{"compound": "hexagonal AsFe₃Pt₃Sb₂", "space_group": "P-6", "method": "DFT-r2SCAN", "remark": "doubtful: it includes the strain energy of another functional's geometry", "FePtAs–FePtSb mixing energy (P-62m endmembers as reference) [meV/atom]": -5.227}